According to r2SCAN meta-GGA, an O atom (bonded to 1 Ga and 3 Zn; to 1 Ga and 2 Zn without the defect; 1.67 Å from the defect) at an O vacancy (charge +2; the missing O was bonded to 1 In and 3 Zn; nearest metals Zn at 2.0 Å, Zn at 2.1 Å, In at 2.3 Å, Zn at 2.6 Å and In at 3.2 Å) in a-InGaZnO4 (remark: such values missed their lab check; a learned potential made the glass) has an electric quadrupole coupling constant C_Q of the O-17 nucleus of -1.95 MHz and an EFG tensor asymmetry of 0.88.